First-principles data

r2SCAN gives a Bi-for-Ge substitution (Bi_Ge) (site 2 of 4) in SnGe2Se2Te (space group P3m1) (substituted fraction x = 1/12) a substitution energy of 0.36 eV.
r²SCAN+rVV10 gives a Ga-for-Hf substitution (Ga_Hf) in 1T-HfTe2 (space group P-3m1) (substituted fraction x = 1/9) a substitution energy of 3.01 eV.
PET-OMat-S (machine-learned potential) gives a Co-for-Pt substitution (Co_Pt) (next to 8 Ni and 4 Pt) in Pt3Ni5 (space group Cmmm) (substituted fraction x = 1/12) a substitution energy of 0.03 eV.
PBEsol predicts that I substituting for Se (site 2 of 3) in ZnIn2SSe3 (space group P1) (1 in 15) has a substitution energy of 1.06 eV.
HSE06 gives a C-for-O substitution (C_O) (site 1 of 4) in Mg2SiO4 (space group Cmc21) (substituted fraction x = 1/24) a substitution energy of 8.52 eV.
PET-OMat-S (machine-learned potential) predicts that a Pd-for-Cu substitution (Pd_Cu) in stannite-type Cu2HgGeS4 (substituted fraction x = 1/8) has a substitution energy of 0.81 eV.
TPSS predicts that Te substituting for I in BiSeI (space group Pnma) (1 in 8) (remark: doubtful: it includes the strain energy of another functional's geometry) has a substitution energy of 1.49 eV.
HSE06 gives a Sb-for-Te substitution (Sb_Te) in MgTe2 (space group Pnnm) (substituted fraction x = 1/32) (remark: doubtful: it includes the strain energy of another functional's geometry) a substitution energy of 1.49 eV.